Computed values

PBE0-D3(BJ)//ωB97X-D3(BJ) gives Cl-atom loss on electron ionization of gaseous BCl3 (products: BCl2⁺ + Cl + 2 e⁻) (remark: not checked against measurements) a thermodynamic threshold energy at 0 K of 12.46 eV.
CCSD(T)//ωB97X-D3(BJ) predicts that the gas-phase dissociative electron attachment e⁻ + SbFCl2 → SbCl2 + F⁻ (remark: not checked against measurements) has a thermodynamic threshold energy at 0 K of 1.35 eV.
PBE0-D3(BJ)//ωB97X-D3(BJ) predicts that the gas-phase dissociative electron attachment e⁻ + 1,3-C4F6 → CF2CFCFCF⁻ + F (parent molecule: hexafluoro-1,3-butadiene) (remark: not checked against measurements) has a thermodynamic threshold energy at 0 K of 2.95 eV.
PBE0-D3(BJ)//ωB97X-D3(BJ) predicts that the gas-phase dissociative electron attachment e⁻ + GeH3(NCO) → GeH3 + NCO⁻ (remark: not checked against measurements) has a thermodynamic threshold energy at 0 K of 0.70 eV.
PBE0-D3(BJ)//ωB97X-D3(BJ) gives the gas-phase dissociative ionization e⁻ + GaMe2(NEtMe) → GaMe(NEtMe) + CH3⁺ + 2 e⁻ (remark: not checked against measurements) a thermodynamic threshold energy at 0 K of 13.16 eV.
B2GP-PLYP-D3(BJ)//ωB97X-D3(BJ) predicts that F-atom loss on electron ionization of gaseous IrHF2 (products: IrHF⁺ + F + 2 e⁻) (remark: not checked against measurements) has a thermodynamic threshold energy at 0 K of 14.14 eV.
r²SCAN-D4//ωB97X-D3(BJ) gives the gas-phase DEA channel Hf(NCO)4 + e⁻ → Hf(NCO)3 + NCO⁻ (remark: not checked against measurements) a thermodynamic threshold energy at 0 K of 2.10 eV.
B2GP-PLYP-D3(BJ)//ωB97X-D3(BJ) gives the process SiHFBrI(g) + e⁻ → SiHFI(g) + Br⁺(g) + 2e⁻ (remark: not checked against measurements) a thermodynamic threshold energy at 0 K of 15.61 eV.
ωB97M-V//ωB97X-D3(BJ) gives the gas-phase dissociative ionization e⁻ + LaCl2(NHMe) → LaCl2 + NHMe⁺ (rearranged) + 2 e⁻ (remark: not checked against measurements) a thermodynamic threshold energy at 0 K of 9.94 eV.
r²SCAN-D4//ωB97X-D3(BJ) predicts that the gas-phase dissociative ionization e⁻ + CoMe2 → CoMe + CH3⁺ + 2 e⁻ (remark: not checked against measurements) has a thermodynamic threshold energy at 0 K of 12.04 eV.
r²SCAN-D4//ωB97X-D3(BJ) gives the gas-phase dissociative electron attachment e⁻ + Hf(NHMe)(OMe)3 → Hf(OMe)3⁻ + NHMe (remark: not checked against measurements) a thermodynamic threshold energy at 0 K of 3.69 eV.
PBE0-D3(BJ)//ωB97X-D3(BJ) predicts that the gas-phase dissociative electron attachment e⁻ + GaHI → GaH⁻ + I (remark: not checked against measurements) has a thermodynamic threshold energy at 0 K of 1.66 eV.
B2GP-PLYP-D3(BJ)//ωB97X-D3(BJ) predicts that the gas-phase dissociative electron attachment e⁻ + Al(SiMe3)Cl → AlCl + SiMe3⁻ (remark: not checked against measurements) has a thermodynamic threshold energy at 0 K of 0.33 eV.
B2GP-PLYP-D3(BJ)//ωB97X-D3(BJ) predicts that dissociative electron ionisation of an isolated GeCl2(NH2) molecule into GeCl2⁺, neutral NH2 and 2 outgoing electrons (remark: not checked against measurements) has a thermodynamic threshold energy at 0 K of 11.71 eV.
CCSD(T)//ωB97X-D3(BJ) predicts that the gas-phase dissociative ionization e⁻ + Ti(NMe2)(OH)2 → Ti(NMe2)(OH)⁺ + OH + 2 e⁻ (remark: not checked against measurements) has a thermodynamic threshold energy at 0 K of 11.61 eV.
PBE0-D3(BJ)//ωB97X-D3(BJ) predicts that the gas-phase dissociative ionization e⁻ + SnCl2(NEtMe) → SnCl2⁺ + NEtMe + 2 e⁻ (remark: not checked against measurements) has a thermodynamic threshold energy at 0 K of 10.89 eV.
ωB97M-V//ωB97X-D3(BJ) predicts that the gas-phase ion-pair formation e⁻ + SiCpH3 → SiCpH2⁺ + H⁻ + e⁻ (remark: not checked against measurements) has a thermodynamic threshold energy at 0 K of 9.15 eV.
ωB97M-V//ωB97X-D3(BJ) gives the gas-phase ion-pair formation e⁻ + MgCl(OSiMe3) → MgCl⁻ + OSiMe3⁺ (rearranged) + e⁻ (remark: not checked against measurements) a thermodynamic threshold energy at 0 K of 9.28 eV.
r²SCAN-D4//ωB97X-D3(BJ) gives the gas-phase dissociative ionization e⁻ + Rh(O)H2 → Rh(O)H⁺ + H + 2 e⁻ (remark: not checked against measurements) a thermodynamic threshold energy at 0 K of 11.61 eV.
r²SCAN-D4//ωB97X-D3(BJ) predicts that the gas-phase dissociative ionization e⁻ + Pd(allyl)(NH2) → Pd(NH2) + allyl⁺ + 2 e⁻ (remark: not checked against measurements) has a thermodynamic threshold energy at 0 K of 11.16 eV.
r²SCAN-D4//ωB97X-D3(BJ) gives the gas-phase dissociative ionization e⁻ + AlMeI2 → AlMeI + I⁺ + 2 e⁻ (remark: not checked against measurements) a thermodynamic threshold energy at 0 K of 13.85 eV.
B2GP-PLYP-D3(BJ)//ωB97X-D3(BJ) predicts that Br-atom loss on electron ionization of gaseous BClBr (products: BCl⁺ + Br + 2 e⁻) (remark: not checked against measurements) has a thermodynamic threshold energy at 0 K of 12.50 eV.
B2GP-PLYP-D3(BJ)//ωB97X-D3(BJ) gives the reaction CH2FCH=CH2(g) + e⁻ → CHFCHCH2⁺(g) + H(g) + 2e⁻ (parent molecule: 3-fluoropropene) (remark: this method's mean absolute error is over its lab check's limit) a thermodynamic threshold energy at 0 K of 11.27 eV.
CCSD(T)//ωB97X-D3(BJ) predicts that the gas-phase dissociative ionization e⁻ + InH2(OEt) → InH(OEt) + H⁺ + 2 e⁻ (remark: not checked against measurements) has a thermodynamic threshold energy at 0 K of 16.56 eV.
PBE0-D3(BJ)//ωB97X-D3(BJ) gives the process H2CN(g) + e⁻ → CH2(g) + N⁺(g) + 2e⁻ (parent molecule: methaniminyl radical) (remark: not checked against measurements) a thermodynamic threshold energy at 0 K of 21.13 eV.
B2GP-PLYP-D3(BJ)//ωB97X-D3(BJ) gives the gas-phase dissociative ionization e⁻ + Ir(EtCp)(CO) → Ir(EtCp) + CO⁺ + 2 e⁻ (remark: not checked against measurements; a ground state's spin is unsure) a thermodynamic threshold energy at 0 K of 17.12 eV.
ωB97M-V//ωB97X-D3(BJ) predicts that the gas-phase dissociative electron attachment e⁻ + SiH3(NHMe) → SiH3⁻ + NHMe (remark: not checked against measurements) has a thermodynamic threshold energy at 0 K of 2.66 eV.
r²SCAN-D4//ωB97X-D3(BJ) predicts that the gas-phase dissociative ionization e⁻ + Ir(NMe2)3 → Ir(NMe2)2⁺ + NMe2 + 2 e⁻ (remark: not checked against measurements; a ground state's spin is unsure) has a thermodynamic threshold energy at 0 K of 9.83 eV.
PBE0-D3(BJ)//ωB97X-D3(BJ) gives the gas-phase dissociative ionization e⁻ + Ru(dmbd)(CO)3 → Ru(CO)3 + dmbd⁺ + 2 e⁻ (dmbd: 2,3-dimethylbutadiene) (remark: not checked against measurements) a thermodynamic threshold energy at 0 K of 11.10 eV.
r²SCAN-D4//ωB97X-D3(BJ) predicts that the gas-phase dissociative electron attachment e⁻ + SeMe(SiH3) → Se(SiH3)⁻ + CH3 (remark: not checked against measurements) has a thermodynamic threshold energy at 0 K of -0.19 eV.
r²SCAN-D4//ωB97X-D3(BJ) gives the gas-phase dissociative ionization e⁻ + MgHEt → MgH⁺ + C2H5 + 2 e⁻ (remark: not checked against measurements) a thermodynamic threshold energy at 0 K of 9.18 eV.
r²SCAN-D4//ωB97X-D3(BJ) gives the gas-phase dissociative ionization e⁻ + GeFBr2 → GeBr2⁺ + F + 2 e⁻ (remark: not checked against measurements) a thermodynamic threshold energy at 0 K of 12.94 eV.